{"compound": "BaIn6", "space_group": "Cmmm", "system": "wavelength: 633, thickness: 10", "method": "DFT (PBEsol)", "least plasma energy over polarisations [eV]": 4.85, "reflectance at 633 nm [%]": 76, "plasmonic quality −ε1/ε2 at 633 nm": 0.92, "lightness L*": 89, "redness a*": 0.00, "yellowness b*": 3}
{"compound": "Y4C2I5", "space_group": "C2/m", "method": "r2SCAN+rVV10", "highest plasma frequency [eV]": 2.71, "ratio of the highest to the middle plasma frequency": 3.1}
{"compound": "CaCuScS3", "space_group": "Cmcm", "method": "r2SCAN meta-GGA", "volume [Å³ per atom]": 18.9}
{"compound": "SrLu2Al2O7", "space_group": "Ima2", "method": "r2SCAN, of the electrons alone, at long wavelengths", "refractive index": 1.779, "birefringence": 0.012}
{"compound": "BiScO4", "space_group": "Cmmm", "method": "r2SCAN meta-GGA", "Debye mean of the sound speeds [km/s]": 3.69, "highest sound speed in any direction [km/s]": 7.59, "lowest sound speed in any direction [km/s]": 2.10, "acoustic impedance of a polycrystal [MRayl]": 43.1, "least lattice thermal conductivity at 300 K by Cahill's model [W/(m K)]": 1.12}
{"compound": "Li2Ca2(CO3)3", "space_group": "C2", "method": "r2SCAN meta-GGA", "net moment [μB per atom]": 0.00}
{"compound": "Cs3VTe2S2", "space_group": "Fmm2", "method": "r2SCAN, of the electrons alone, at long wavelengths", "birefringence": 0.174, "refractive index": 2.041}
{"compound": "Rb2Sr(CO3)2", "space_group": "R-3m", "method": "r2SCAN meta-GGA", "density [g/cm³]": 3.61, "energy above competing phases [meV/atom]": 5, "cohesive energy [eV/atom]": 5.38}
{"compound": "Cs2AgPdCl5", "space_group": "P4/mmm", "method": "HSE06 hybrid DFT", "theoretical band gap [eV]": 1.68}
{"compound": "La2Yb2Sb3", "space_group": "I-4", "method": "r2SCAN meta-GGA", "density [g/cm³]": 7.54, "cohesive energy [eV/atom]": 4.08, "states at Fermi level [per eV per atom]": 0.668}
{"compound": "InSn2Cl5", "space_group": "I4/mcm", "method": "r2SCAN meta-GGA", "density [g/cm³]": 3.86, "energy above competing phases [meV/atom]": 24, "cohesive energy [eV/atom]": 3.03}
{"compound": "Nb5S", "space_group": "Amm2", "method": "DFT (PBE)", "energy of formation [eV per atom]": -0.31}
{"compound": "Ce3AlN", "space_group": "Pm-3m", "method": "DFT (PBEsol)", "net moment [μB per atom]": 0.41}
{"compound": "chalcopyrite ZnGeP2", "space_group": "I-42d", "method": "r2SCAN+rVV10", "mean electron mass [electron masses]": 0.40}
{"compound": "Li2PtP", "space_group": "F-43m", "method": "DFT (PBEsol)", "energy of formation [eV per atom]": -0.69}
{"compound": "Bi6O4S5", "space_group": "I4/mmm", "method": "r2SCAN+rVV10", "electrons' least distance to the next band, among the states near their edge [eV]": 0.00, "holes' least distance to the next band, among the states near their edge [eV]": 0.01, "mean hole mass within the layers [mₑ]": 0.60}